Relaxed structures from a DFT study of atomic H adsorbed on Al/Rh-terminated RhAl(110) precovered with 15.8 Rh per nm²

They can include metastable forms and reference structures, such as a clean host or a free molecule. Learned potentials proposed many of the starting structures, and made any amorphous part.

A slab (Al32HRh48), relaxed in rev-vdW-DF2 with the first 32 atoms held:
81
Lattice="10.3569 0 0 -3.4523 9.7646 0 0 0 22.5" pbc="T T F"
Rh 0.863 1.221 6
Al 3.452 1.221 6
Rh 6.042 1.221 6
Al 8.631 1.221 6
Al 0 3.662 6
Rh 2.589 3.662 6
Al 5.178 3.662 6
Rh 7.768 3.662 6
Rh -0.863 6.103 6
Al 1.726 6.103 6
Rh 4.315 6.103 6
Al 6.905 6.103 6
Al -1.726 8.544 6
Rh 0.863 8.544 6
Al 3.452 8.544 6
Rh 6.042 8.544 6
Al 0 0 8.114
Rh 2.589 0 8.114
Al 5.178 0 8.114
Rh 7.768 0 8.114
Rh -0.863 2.441 8.114
Al 1.726 2.441 8.114
Rh 4.315 2.441 8.114
Al 6.905 2.441 8.114
Al -1.726 4.882 8.114
Rh 0.863 4.882 8.114
Al 3.452 4.882 8.114
Rh 6.042 4.882 8.114
Rh -2.589 7.324 8.114
Al 0 7.324 8.114
Rh 2.589 7.324 8.114
Al 5.179 7.324 8.114
Rh 0.873 1.216 10.217
Al 3.463 1.215 10.223
Rh 6.053 1.214 10.212
Al 8.644 1.215 10.221
Al -0.015 3.649 10.202
Al 5.156 3.645 10.188
Rh 2.562 3.662 10.199
Rh 7.742 3.665 10.189
Rh -0.862 6.105 10.194
Rh 4.311 6.11 10.185
Al -1.697 8.538 10.242
Rh 0.892 8.538 10.237
Al 3.482 8.538 10.241
Rh 6.071 8.538 10.24
Al 1.736 6.114 10.265
Al 6.915 6.121 10.257
Rh 4.283 2.456 12.247
Rh 9.456 2.464 12.243
Rh 5.901 4.879 12.214
Rh 2.624 0.013 12.266
Rh 7.805 0.015 12.266
Al 8.488 4.839 12.348
Rh 0.744 4.875 12.252
Rh -2.455 7.33 12.338
Rh 2.717 7.326 12.331
Al 5.248 0.002 12.448
Al 6.873 2.449 12.427
Al 3.307 4.832 12.368
Al 0.065 0.004 12.455
Al 1.694 2.442 12.465
Al 0.163 7.343 12.489
Al 5.34 7.347 12.502
Rh -0.827 5.835 14.304
Rh 4.358 5.844 14.305
Rh 3 3.395 14.439
Rh 8.152 3.416 14.415
Rh 1.516 0.942 14.49
Rh 4.108 0.955 14.465
Rh 6.688 0.992 14.469
Rh 9.3 0.982 14.472
Rh 0.357 3.372 14.512
Rh 5.575 3.451 14.455
Rh 1.759 5.795 14.517
Rh 6.944 5.753 14.458
Rh -0.663 8.444 14.548
Rh 1.899 8.391 14.606
Rh 7.058 8.376 14.602
Rh 4.507 8.472 14.558
H 1.59 4.284 15.475

A slab (Al32HRh48), relaxed in rev-vdW-DF2 with the first 32 atoms held:
81
Lattice="10.3569 0 0 -3.4523 9.7646 0 0 0 22.5" pbc="T T F"
Rh 0.863 1.221 6
Al 3.452 1.221 6
Rh 6.042 1.221 6
Al 8.631 1.221 6
Al 0 3.662 6
Rh 2.589 3.662 6
Al 5.178 3.662 6
Rh 7.768 3.662 6
Rh -0.863 6.103 6
Al 1.726 6.103 6
Rh 4.315 6.103 6
Al 6.905 6.103 6
Al -1.726 8.544 6
Rh 0.863 8.544 6
Al 3.452 8.544 6
Rh 6.042 8.544 6
Al 0 0 8.114
Rh 2.589 0 8.114
Al 5.178 0 8.114
Rh 7.768 0 8.114
Rh -0.863 2.441 8.114
Al 1.726 2.441 8.114
Rh 4.315 2.441 8.114
Al 6.905 2.441 8.114
Al -1.726 4.882 8.114
Rh 0.863 4.882 8.114
Al 3.452 4.882 8.114
Rh 6.042 4.882 8.114
Rh -2.589 7.324 8.114
Al 0 7.324 8.114
Rh 2.589 7.324 8.114
Al 5.179 7.324 8.114
Rh 0.875 1.215 10.221
Al 3.465 1.217 10.222
Rh 6.052 1.216 10.212
Al 8.649 1.216 10.23
Al -0.02 3.639 10.201
Al 5.157 3.643 10.188
Rh 2.564 3.662 10.194
Rh 7.747 3.66 10.198
Rh -0.87 6.107 10.185
Rh 4.311 6.109 10.185
Al -1.698 8.537 10.241
Rh 0.893 8.537 10.236
Al 3.483 8.537 10.239
Rh 6.072 8.538 10.238
Al 1.737 6.12 10.254
Al 6.916 6.12 10.259
Rh 0.733 4.883 12.214
Rh 5.901 4.873 12.214
Rh 2.627 0.014 12.261
Rh 7.804 0.013 12.261
Rh 9.467 2.446 12.271
Rh 4.281 2.459 12.252
Rh -2.454 7.334 12.339
Rh 2.721 7.332 12.335
Al 5.249 0.002 12.448
Al 6.88 2.443 12.435
Al 3.305 4.837 12.355
Al 8.488 4.835 12.359
Al 0.07 0.005 12.482
Al 1.695 2.445 12.464
Al 0.167 7.341 12.489
Al 5.345 7.342 12.491
Rh -0.814 5.833 14.31
Rh 4.367 5.829 14.302
Rh 3.002 3.406 14.426
Rh 8.166 3.411 14.43
Rh 4.102 0.95 14.46
Rh 9.257 0.935 14.517
Rh 1.52 0.955 14.5
Rh 6.673 0.977 14.475
Rh 5.594 3.432 14.453
Rh 0.415 3.48 14.51
Rh 6.951 5.744 14.455
Rh 1.78 5.752 14.471
Rh -0.678 8.441 14.537
Rh 4.493 8.446 14.542
Rh 1.885 8.378 14.602
Rh 7.058 8.359 14.613
H 0.11 1.942 15.422

A slab (Al32HRh48), relaxed in rev-vdW-DF2 with the first 32 atoms held:
81
Lattice="10.3569 0 0 -3.4523 9.7646 0 0 0 22.5" pbc="T T F"
Rh 0.863 1.221 6
Al 3.452 1.221 6
Rh 6.042 1.221 6
Al 8.631 1.221 6
Al 0 3.662 6
Rh 2.589 3.662 6
Al 5.178 3.662 6
Rh 7.768 3.662 6
Rh -0.863 6.103 6
Al 1.726 6.103 6
Rh 4.315 6.103 6
Al 6.905 6.103 6
Al -1.726 8.544 6
Rh 0.863 8.544 6
Al 3.452 8.544 6
Rh 6.042 8.544 6
Al 0 0 8.114
Rh 2.589 0 8.114
Al 5.178 0 8.114
Rh 7.768 0 8.114
Rh -0.863 2.441 8.114
Al 1.726 2.441 8.114
Rh 4.315 2.441 8.114
Al 6.905 2.441 8.114
Al -1.726 4.882 8.114
Rh 0.863 4.882 8.114
Al 3.452 4.882 8.114
Rh 6.042 4.882 8.114
Rh -2.589 7.324 8.114
Al 0 7.324 8.114
Rh 2.589 7.324 8.114
Al 5.179 7.324 8.114
Rh 0.873 1.216 10.215
Al 3.466 1.216 10.222
Rh 6.052 1.216 10.213
Al 8.645 1.216 10.226
Al -0.02 3.645 10.194
Al 5.157 3.644 10.189
Rh 2.565 3.662 10.196
Rh 7.745 3.663 10.195
Rh -0.868 6.109 10.186
Rh 4.312 6.108 10.188
Al -1.698 8.537 10.239
Rh 0.893 8.538 10.241
Al 3.482 8.535 10.245
Rh 6.07 8.537 10.242
Al 1.737 6.118 10.256
Al 6.915 6.122 10.258
Rh 0.732 4.884 12.221
Rh 5.904 4.877 12.214
Rh 2.62 0.017 12.263
Rh 7.801 0.015 12.267
Rh 4.284 2.458 12.256
Rh 9.464 2.459 12.261
Rh -2.458 7.334 12.335
Rh 2.711 7.321 12.326
Al 5.247 0.004 12.446
Al 1.701 2.45 12.436
Al 6.883 2.447 12.432
Al 3.311 4.839 12.368
Al 8.491 4.84 12.36
Al 0.064 0.004 12.452
Al 0.163 7.343 12.51
Al 5.342 7.345 12.529
Rh -0.813 5.823 14.322
Rh 4.381 5.804 14.337
Rh 2.999 3.397 14.43
Rh 5.599 3.435 14.449
Rh 8.179 3.398 14.431
Rh 4.072 0.931 14.461
Rh 9.252 0.932 14.473
Rh 1.472 0.975 14.464
Rh 6.653 0.978 14.471
Rh 0.417 3.44 14.464
Rh 1.769 5.722 14.5
Rh 6.963 5.74 14.455
Rh -0.717 8.445 14.546
Rh 1.845 8.395 14.61
Rh 7.04 8.369 14.6
Rh 4.476 8.456 14.584
H 3.11 7.032 15.117

A slab (Al32HRh48), relaxed in rev-vdW-DF2 with the first 32 atoms held:
81
Lattice="10.3569 0 0 -3.4523 9.7646 0 0 0 22.5" pbc="T T F"
Rh 0.863 1.221 6
Al 3.452 1.221 6
Rh 6.042 1.221 6
Al 8.631 1.221 6
Al 0 3.662 6
Rh 2.589 3.662 6
Al 5.178 3.662 6
Rh 7.768 3.662 6
Rh -0.863 6.103 6
Al 1.726 6.103 6
Rh 4.315 6.103 6
Al 6.905 6.103 6
Al -1.726 8.544 6
Rh 0.863 8.544 6
Al 3.452 8.544 6
Rh 6.042 8.544 6
Al 0 0 8.114
Rh 2.589 0 8.114
Al 5.178 0 8.114
Rh 7.768 0 8.114
Rh -0.863 2.441 8.114
Al 1.726 2.441 8.114
Rh 4.315 2.441 8.114
Al 6.905 2.441 8.114
Al -1.726 4.882 8.114
Rh 0.863 4.882 8.114
Al 3.452 4.882 8.114
Rh 6.042 4.882 8.114
Rh -2.589 7.324 8.114
Al 0 7.324 8.114
Rh 2.589 7.324 8.114
Al 5.179 7.324 8.114
Rh 0.874 1.215 10.214
Al 3.465 1.212 10.223
Rh 6.053 1.215 10.214
Al 8.646 1.217 10.226
Al 5.159 3.644 10.188
Al -0.018 3.65 10.203
Rh 2.562 3.662 10.192
Rh 7.744 3.663 10.194
Rh -0.865 6.104 10.194
Rh 4.311 6.109 10.184
Al -1.697 8.535 10.244
Rh 0.892 8.537 10.237
Al 3.482 8.538 10.241
Rh 6.07 8.539 10.239
Al 1.732 6.117 10.262
Al 6.916 6.12 10.259
Rh 4.282 2.457 12.247
Rh 0.747 4.88 12.248
Rh 5.907 4.875 12.217
Rh 2.626 0.009 12.266
Rh 7.804 0.012 12.268
Rh 9.465 2.462 12.255
Al 3.317 4.841 12.341
Rh -2.46 7.324 12.338
Rh 2.714 7.328 12.329
Al 5.245 0.004 12.45
Al 1.696 2.444 12.428
Al 6.879 2.445 12.435
Al 8.497 4.837 12.362
Al 0.066 0.003 12.452
Al 0.162 7.34 12.515
Al 5.338 7.341 12.496
Rh 4.354 5.823 14.302
Rh -0.849 5.856 14.34
Rh 2.984 3.405 14.401
Rh 8.151 3.405 14.424
Rh 1.504 0.977 14.465
Rh 4.111 0.964 14.473
Rh 6.686 0.974 14.476
Rh 9.287 0.954 14.476
Rh 0.384 3.383 14.515
Rh 5.576 3.424 14.458
Rh 6.937 5.743 14.465
Rh 1.786 5.771 14.513
Rh 1.893 8.395 14.599
Rh 4.504 8.447 14.555
Rh 7.069 8.377 14.6
Rh -0.671 8.47 14.566
H 0.43 5.016 15.425
